compound; space group; functional; result
Cu7Mn11O24; P1; r2SCAN+U+rVV10; V/N 10.3 Å3/atom
NaCaP; F-43m; AFQMC on cohesion (with the RPA's size correction); "AFQMC atomization energy per atom 3.09 eV/atom; fraction of the cohesive energy due to electron correlation 39 %"